Simulation summary

4H-SiC, complex of a Mg substitutional on Si and a Si-on-C antisite defect, 4H polytype, charge +1, spin 1/2, on the hexagonal site of Si and the quasi-cubic site of C, about Cs symmetry, nucleus: Si with 3 C at 1.87 to 1.90 Å and 1 Si at 2.30 Å, 2.3 Å from the atom with the most spin by hybrid DFT (HSE06) (remark: this charge is never the stable one; the isotropic part lacks core polarization) => ²⁹Si isotropic hyperfine coupling constant 10.0 MHz, A_dip(²⁹Si) (A∥ = A_iso + 2A_dip) 0.46 MHz